Simulation summary

- GeH(GeH3)(SiH3)-GeH3/HF2⁻ etch reaction (SiGe cluster model, Ge-Ge bond breaking, aqueous), plus 3 explicit H2O, etchant conc. 1 M, proceeding directly with no adduct on a path other than the lowest found: ωB97M-V/C-PCM//B3LYP-D4 (remark: this method missed its lab check; ωB97M-V's barriers for Ge and SiGe are far above those from measured etch rates) Gibbs free energy barrier at 25 °C (largest rise from the reactants or any preceding minimum) 168.6 kJ/mol
- [Sr(C6H5O7)(H2O)5]- in aqueous media, dodecahedral, singlet, ligand bound by 1 alcohol OH and 2 carboxyl O, protonated at coordinated alcohol O; ligand, in any protonation state: citrate: ωB97M-V/SMD//B3LYP-D4 with no outer waters energy of the highest occupied molecular orbital -9.366 eV, E(LUMO) (may correspond to a diffuse state) 0.437 eV, solvation energy from a continuum solvent model -625.9 kJ/mol, electric dipole moment with respect to the center of mass 40.91 D
- Lu-substituted AlN in the layered hexagonal phase, kept flat, with Lu at 16.7% cation-site occupancy, in-plane lattice fixed to that of wurtzite (0001) at +2% biaxial strain, one Al40Lu8N48 special quasirandom structure: GGA-PBEsol (remark: not checked against measurements) a-axis lattice constant 3.278 angstrom, c-axis length 4.447 angstrom
- baddeleyite-type hafnium oxide, hafnium-site tantalum (Ta_Hf), most stable geometry for each charge state: DD-r2SCAN (remark: the supercell may bias an open shell's anisotropy; not checked against measurements) lowest eigenvalue of the elastic dipole tensor in charge state -1, with the Fermi level at the VBM (positive for lattice expansion) -0.8 eV, intermediate principal value of the elastic dipole tensor (positive = expansive) for charge state -1, Fermi level at the VBM 0.8 eV, maximum principal elastic dipole, charge -1, EF − E_VBM = 0 (positive for expansion) 6.7 eV
- F* + Si2H6* → HF* + SiH3SiH2* on Ru/Si-terminated CsCl-type RuSi(110): RPBE//rev-vdW-DF2 (remark: not checked against measurements; an adsorbate has partly split; a bond is so stretched that an adsorbate may be little more than its pieces) ΔEr (each adsorbed species calculated separately) 0.81 eV
- p(2×2)-reconstructed clean Si(100) with buckled dimers, one impact of a neutral 5 eV F atom, normal incidence, impact parameters 1.79 Å to top-layer Si and 0.84 Å to Si at depth 1.4 Å, slab at 0 K, depth measured from the topmost host atom, positive inward: r2SCAN molecular dynamics (remark: one trajectory, not a mean) depth coordinate of the projectile at time 39.1 fs 0.30 angstrom, depth coordinate of the projectile at time 48.7 fs 0.80 angstrom, depth coordinate of the projectile at time 71.9 fs 1.62 angstrom, depth coordinate of the projectile at time 105.4 fs 1.83 angstrom, depth coordinate of the projectile at time 171.1 fs 1.98 angstrom, depth coordinate of the projectile at time 243.1 fs 2.75 angstrom
- substrate-free film of 8 cation planes cut parallel to (100) from a halite-type MgO crystal (Fm-3m), 2×2 surface unit cell, area 35 Å², HF adsorbed on both sides, 4 on each: one-shot HSE06 on r2SCAN+rVV10 orbitals and geometries (remark: not checked against measurements; it may have no barrier to the lower form; sensitive to the arrangement of H; only metastable; the k-mesh can miss a band edge) electron affinity from the bulk band edge for the surface with the higher vacuum level 2.90 eV, electron affinity measured from the bulk EC to the lower of the two surface vacuum levels 0.53 eV
- clean Ru(0001), reaction Ru(tmm)(CO)3 → Ru(tmm)(CO)3* (between the inhibitors; Ru(tmm)(CO)3 = tricarbonyl(trimethylenemethane)ruthenium) at a full inhibitor layer of acetylacetone (enol) (bound by Hacac → C5H7O2* + ½ H2; 2.5 per nm²), less one molecule per cell,, slab cell with a surface area of 1.57 nm²: r2SCAN+rVV10 (remark: not checked against measurements) ΔE_rxn (separated reactants → adsorbed products) -2.60 eV